Computed values

With r²SCAN, of the electrons alone, at long wavelengths, we obtain for PaSnN3 (R3c) a n of 3.000 and a birefringence Δn of 0.080.
Calculations on LiLa₂SbO₆ (R3̄, #148) with r²SCAN, of the electrons alone, at long wavelengths yield a n of 2.059 and a birefringence Δn of 0.063.
Calculations on lithium molybdate (I4̄, #82) with r²SCAN, of the electrons alone, at long wavelengths yield a n of 1.671 and a birefringence Δn of 0.075.
With r²SCAN, of the electrons alone, at long wavelengths, we obtain for NaCe₂N₃ (Immm, #71) a n of 3.091 and a birefringence Δn of 0.325.
Calculations on Tl₂Zr(PO₄)₂ (P3̄, #147) with r²SCAN, of the electrons alone, at long wavelengths yield a n of 1.801 and a birefringence Δn of 0.012.
With r²SCAN, of the electrons alone, we obtain for K2Be3SiAs4 (C222) a n of 2.649 and a birefringence Δn of 0.556.
With r²SCAN, of the electrons alone, at long wavelengths, we obtain for NbO2(ClO2) (P21) a n of 2.131 and a birefringence Δn of 0.335.
With r²SCAN, of the electrons alone, at long wavelengths, we obtain for Sc2Cr3O12 (Ia-3d) a n of 1.949 and a birefringence Δn of 0.000.
Calculations on post-perovskite calcium stannate with r²SCAN, of the electrons alone, at long wavelengths yield a n of 1.980 and a birefringence Δn of 0.080.
With r²SCAN, of the electrons alone, we obtain for Ba₂Sr₂Ti₃GeO₁₂ (R3̄m, #166) a n of 2.205 and a birefringence Δn of 0.020.
Calculations on ThRuTe (F4̄3m, #216) with r²SCAN, of the electrons alone, at long wavelengths yield a n of 4.401 and a birefringence Δn of 0.000.
Experimentally, CsClO4 (Pnma) has a refractive index of 1.48 (at 589 nm). Calculations on cubic cesium perchlorate with r²SCAN, of the electrons alone, at long wavelengths yield a n of 1.452 and a birefringence Δn of 0.000.
Experiment gives CaSO4 (Cmcm) a refractive index of 1.57 (anhydrous). Experiment gives CaSO4 (anhydrite, Cmcm) a size of the birefringence of 0.044 (at 589 nm, gamma minus alpha). Calculations on calcium sulfate (I222, #23) with r²SCAN, of the electrons alone, at long wavelengths yield a n of 1.557 and a birefringence Δn of 0.065.
Calculations on thorium diselenide (P2₁/m, #11) with r²SCAN, of the electrons alone, at long wavelengths yield a n of 3.168 and a birefringence Δn of 0.024.
Calculations on Pb₇GeS₈ (P2₁3, #198) with r²SCAN, of the electrons alone, at long wavelengths yield a n of 3.331 and a birefringence Δn of 0.000.
With r²SCAN, of the electrons alone, at long wavelengths, we obtain for CsGaO2 (Ima2) a n of 1.820 and a birefringence Δn of 0.010.